When Ti4PtNi3Si4 [Pm] (+2.4% biaxial strain in the (001) plane, other dimensions held) is calculated with r2SCAN, the mean distance to the closest neighbouring atom is 2.439 angstrom, the minimum first-shell distance around Si is 2.297 angstrom and the maximum first-shell bond length around silicon is 2.736 angstrom.
When ThSbTe [P4/nmm, #129] (+2% biaxial strain in (100), no Poisson relaxation) is calculated with r2SCAN, the mean distance to the closest neighbouring atom is 3.274 angstrom, the minimum first-shell distance around Te is 3.341 angstrom and the maximum first-shell bond length around tellurium is 3.460 angstrom.
When MgNi2AgGe2 [Pmn21] (+3.38% shear strain between [100] and [010]) is calculated with PBE, the mean distance to the closest neighbouring atom is 2.510 angstrom, the minimum first-shell distance around Ag is 2.746 angstrom and the maximum first-shell bond length around silver is 3.527 angstrom.
When Sn3CdO4 [Cm, #8] (fixed Sn3GeO4 cell) is calculated with rev-vdW-DF2, the mean distance to the closest neighbouring atom is 2.175 angstrom and the mean Cd-site bond distance (CN = 2) is 2.271 angstrom.
When a sheet of MoReS4 (on the lattice of MoReSe4) is calculated with PBE, the mean distance to the closest neighbouring atom is 2.403 angstrom, the height difference Δz between the highest and lowest atoms is 3.066 angstrom and the mean S-site bond distance (CN = 3) is 2.421 angstrom.
When Ti2CoPtSi2 [P2_1/m, #11] (+3.6% [100] uniaxial strain, lateral dimensions fixed) is calculated with PBEsol, the mean distance to the closest neighbouring atom is 2.406 angstrom, the minimum first-shell distance around Si is 2.252 angstrom and the maximum first-shell bond length around silicon is 2.756 angstrom.
We ran PBEsol on edgarbaileyite (Hg6Si2O7) (+2% biaxial strain in (010), no Poisson relaxation) and found that its mean distance to the closest neighbouring atom is 1.871 angstrom, its minimum first-shell distance around Hg is 2.185 angstrom and its maximum first-shell bond length around mercury is 2.200 angstrom.
We ran PBE on ordered Hg0.5Mg0.5S [P3m1, #156] (+2% [0001] uniaxial strain, lateral dimensions fixed) and found that its mean distance to the closest neighbouring atom is 2.525 angstrom, its minimum first-shell distance around Mg is 2.501 angstrom and its maximum first-shell bond length around magnesium is 2.506 angstrom.
We ran PBE+D3(BJ) on ZrPtSe4 [P2/m, #10] ([001], [010] shear strain component = +3.38%) and found that its mean distance to the closest neighbouring atom is 2.582 angstrom, its minimum first-shell distance around Zr is 2.663 angstrom and its maximum first-shell bond length around zirconium is 2.693 angstrom.
We ran r2SCAN on ordered Cd0.5Hg0.5Te [P3m1, #156] (-3% [11-20] uniaxial strain, lateral dimensions fixed) and found that its mean distance to the closest neighbouring atom is 2.812 angstrom, its minimum first-shell distance around Hg is 2.816 angstrom and its maximum first-shell bond length around mercury is 2.825 angstrom.
When NaLiSb2F12 [R-3m, #166] (fixed NaLiAs2F12 cell) is calculated with PBE, the mean distance to the closest neighbouring atom is 1.922 angstrom and the mean Sb-site bond distance (CN = 6) is 1.902 angstrom.
We ran PBE on ordered Sn1.5Ge1.5As4 [R3, #146] (-3% [0001] uniaxial strain, lateral dimensions fixed) and found that its mean distance to the closest neighbouring atom is 2.535 angstrom, its minimum first-shell distance around Ge is 2.479 angstrom and its maximum first-shell bond length around germanium is 2.537 angstrom.
When D023 hafnium trialuminide (+2.25% biaxial strain in (100), no Poisson relaxation) is calculated with r2SCAN, the mean distance to the closest neighbouring atom is 2.842 angstrom, the minimum first-shell distance around Al is 2.841 angstrom and the maximum first-shell bond length around aluminum is 3.049 angstrom.
We ran PBE on PbSnS2 [R-3m, #166] (fixed PbZnS2 cell) and found that its mean distance to the closest neighbouring atom is 2.754 angstrom and its mean Sn-site bond distance (CN = 6) is 2.732 angstrom.
We ran PBEsol on W2RuAl5 [P4/mmm, #123] ([100], [001] shear strain component = +3.38%) and found that its mean distance to the closest neighbouring atom is 2.683 angstrom, its minimum first-shell distance around Al is 2.682 angstrom and its maximum first-shell bond length around aluminum is 2.881 angstrom.
We ran PBEsol on CGSe [I-42d, #122] (fixed CuGaS2 cell) and found that its mean distance to the closest neighbouring atom is 2.268 angstrom and its mean Se-site bond distance (CN = 4) is 2.282 angstrom.
When tetragonal tungsten silicide (-2.4% biaxial strain in (001), no Poisson relaxation) is calculated with PBE, the mean distance to the closest neighbouring atom is 2.585 angstrom, the minimum first-shell distance around Si is 2.585 angstrom and the maximum first-shell bond length around silicon is 2.626 angstrom.
We ran PBEsol on In7AlP3Sb5 [P3m1] (+2.4% biaxial strain in the (0001) plane, other dimensions held) and found that its mean distance to the closest neighbouring atom is 2.673 angstrom, its minimum first-shell distance around Sb is 2.787 angstrom and its maximum first-shell bond length around antimony is 2.856 angstrom.
We ran PBE on cubic double perovskite barium yttrium niobate (+1.5% biaxial strain in (110), no Poisson relaxation) and found that its mean distance to the closest neighbouring atom is 2.243 angstrom, its minimum first-shell distance around Ba is 3.009 angstrom and its maximum first-shell bond length around barium is 3.062 angstrom.
When a 2D slab of SnV2S6 is calculated with PBE, the mean distance to the closest neighbouring atom is 2.423 angstrom, the height difference Δz between the highest and lowest atoms is 2.817 angstrom, the a-axis length is 6.041 angstrom and the mean V-site bond distance (CN = 6) is 2.404 angstrom.
We ran PBE on In4NPAs2 [R3m, #160] (-4.5% [0001] uniaxial strain, lateral dimensions fixed) and found that its mean distance to the closest neighbouring atom is 2.436 angstrom, its minimum first-shell distance around N is 2.155 angstrom and its maximum first-shell bond length around nitrogen is 2.426 angstrom.
When AuSn8Sb [C222, #21] (-2.4% biaxial strain in (001), no Poisson relaxation) is calculated with r2SCAN, the mean distance to the closest neighbouring atom is 2.903 angstrom, the minimum first-shell distance around Au is 2.868 angstrom and the maximum first-shell bond length around gold is 2.898 angstrom.
When shandite-type Co3Sn2S2 (-3% biaxial strain in (11-20), no Poisson relaxation) is calculated with PBEsol, the mean distance to the closest neighbouring atom is 2.250 angstrom, the minimum first-shell distance around S is 2.116 angstrom and the maximum first-shell bond length around sulfur is 2.123 angstrom.
We ran r2SCAN on Ag2Cu2Al3 [I4mm] (+1% biaxial strain in the (001) plane, other dimensions held) and found that its mean distance to the closest neighbouring atom is 2.602 angstrom, its minimum first-shell distance around Cu is 2.497 angstrom and its maximum first-shell bond length around copper is 2.797 angstrom.
We ran PBEsol on PbCaTi2O6 [Pmm2, #25] (fixed BaCaTi2O6 cell) and found that its mean distance to the closest neighbouring atom is 1.993 angstrom and its mean Pb-site bond distance (CN = 12) is 2.852 angstrom.
When a 2D slab of gallium monotelluride (fixed GaSe cell) is calculated with PBEsol, the mean distance to the closest neighbouring atom is 2.507 angstrom, the height difference Δz between the highest and lowest atoms is 5.263 angstrom and the mean Te-site bond distance (CN = 3) is 2.591 angstrom.
We ran PBEsol on Mg14SnSb [Amm2, #38] (-2.4% biaxial strain in (001), no Poisson relaxation) and found that its mean distance to the closest neighbouring atom is 3.057 angstrom, its minimum first-shell distance around Sn is 3.066 angstrom and its maximum first-shell bond length around tin is 3.318 angstrom.
We ran PBE on Mg2TiGeO6 [R3, #146] (fixed Mg2SnGeO6 cell) and found that its mean distance to the closest neighbouring atom is 1.947 angstrom and its mean Ti-site bond distance (CN = 6) is 2.017 angstrom.
We ran PBE on CaSrHf2O6 [Pmm2] (on the lattice of CaSrTi2O6) and found that its mean distance to the closest neighbouring atom is 2.056 angstrom and its mean Hf-site bond distance (CN = 5) is 1.961 angstrom.
We ran PBE on NbMoCo6 [P-6m2, #187] (-2.25% [0001] uniaxial strain, lateral dimensions fixed) and found that its mean distance to the closest neighbouring atom is 2.467 angstrom, its minimum first-shell distance around Co is 2.426 angstrom and its maximum first-shell bond length around cobalt is 2.707 angstrom.
When dialuminum trisulfide [Cc, #9] (-4.5% biaxial strain in (001), no Poisson relaxation) is calculated with PBEsol, the mean distance to the closest neighbouring atom is 2.204 angstrom, the minimum first-shell distance around S is 2.162 angstrom and the maximum first-shell bond length around sulfur is 2.304 angstrom.
We ran PBEsol on Ru7Ir3 [P3m1, #156] ([11-20], [1-100] shear strain component = +1.12%) and found that its mean distance to the closest neighbouring atom is 2.629 angstrom, its minimum first-shell distance around Ru is 2.595 angstrom and its maximum first-shell bond length around ruthenium is 2.714 angstrom.